monoclinic PbSr3Na2O6 (C2/m)
functional: r²SCAN with spin–orbit coupling
magnitude of the valence-band spin splitting: 0.00 meV
valence-band spin-splitting coefficient α: 0.00 eV Å
conduction-band spin splitting: 0.00 meV
conduction-band spin-splitting constant α: 0.00 eV Å

trigonal CaCO3 (P321)
functional: r²SCAN with spin–orbit coupling
magnitude of the valence-band spin splitting: 0.00 meV
conduction-band spin splitting: 0.00 meV

rhombohedral InScBi2O6 (R3)
functional: r²SCAN with spin–orbit coupling
magnitude of the valence-band spin splitting: 0.00 meV
conduction-band spin splitting: 240 meV
conduction-band spin-splitting constant α: 0.95 eV Å

SrAl4O7 (C2/c)
functional: r²SCAN with spin–orbit coupling
magnitude of the valence-band spin splitting: 0.00 meV
valence-band spin-splitting coefficient α: 0.00 eV Å
conduction-band spin splitting: 0.00 meV
conduction-band spin-splitting constant α: 0.00 eV Å

CsRb3Ag2Bi2 (Pm)
functional: r²SCAN with spin–orbit coupling
magnitude of the valence-band spin splitting: 38 meV
conduction-band spin splitting: 0.00 meV
conduction-band spin-splitting constant α: 0.20 eV Å

monoclinic Nb4Bi5AgO18 (Cm)
functional: r²SCAN with spin–orbit coupling
magnitude of the valence-band spin splitting: 48 meV
conduction-band spin splitting: 110 meV
conduction-band spin-splitting constant α: 0.75 eV Å

cubic U3SrK4O12 (Im-3m)
functional: r²SCAN with spin–orbit coupling
magnitude of the valence-band spin splitting: 0.00 meV
valence-band spin-splitting coefficient α: 0.00 eV Å
conduction-band spin splitting: 0.00 meV
conduction-band spin-splitting constant α: 0.00 eV Å

cubic RhTl2NaCl6 (Fm-3m)
functional: r²SCAN with spin–orbit coupling
magnitude of the valence-band spin splitting: 0.00 meV
valence-band spin-splitting coefficient α: 0.00 eV Å
conduction-band spin splitting: 0.00 meV
conduction-band spin-splitting constant α: 0.00 eV Å

orthorhombic ordered Mg0.5Zn0.5F2 (Pnc2)
functional: r²SCAN with spin–orbit coupling
magnitude of the valence-band spin splitting: 0.00 meV
conduction-band spin splitting: 0.00 meV

C10H13BiI2O2 (C2/c)
functional: r²SCAN with spin–orbit coupling
magnitude of the valence-band spin splitting: 0.00 meV
valence-band spin-splitting coefficient α: 0.00 eV Å
conduction-band spin splitting: 0.00 meV
conduction-band spin-splitting constant α: 0.00 eV Å

claudetite (As2O3) (P2_1/c)
functional: r²SCAN with spin–orbit coupling
magnitude of the valence-band spin splitting: 0.00 meV
valence-band spin-splitting coefficient α: 0.00 eV Å
conduction-band spin splitting: 0.00 meV
conduction-band spin-splitting constant α: 0.00 eV Å

Cs3CuHf2Te10 (P-1)
functional: r²SCAN with spin–orbit coupling
magnitude of the valence-band spin splitting: 0.00 meV
valence-band spin-splitting coefficient α: 0.00 eV Å
conduction-band spin splitting: 0.00 meV
conduction-band spin-splitting constant α: 0.00 eV Å

tetragonal Bi4KF13 (I-4)
functional: r²SCAN with spin–orbit coupling
magnitude of the valence-band spin splitting: 3 meV
conduction-band spin splitting: 22 meV

demicheleite-(Br) (BiSBr) (Pnma)
functional: r²SCAN with spin–orbit coupling
magnitude of the valence-band spin splitting: 0.00 meV
valence-band spin-splitting coefficient α: 0.00 eV Å
conduction-band spin splitting: 0.00 meV
conduction-band spin-splitting constant α: 0.00 eV Å

monoclinic Ag2GeF6 (P2_1/c)
functional: r²SCAN with spin–orbit coupling
magnitude of the valence-band spin splitting: 0.00 meV
valence-band spin-splitting coefficient α: 0.00 eV Å
conduction-band spin splitting: 0.00 meV
conduction-band spin-splitting constant α: 0.00 eV Å

hexagonal SrNaAs (P-62m)
functional: r²SCAN with spin–orbit coupling
magnitude of the valence-band spin splitting: 0.00 meV
conduction-band spin splitting: 0.00 meV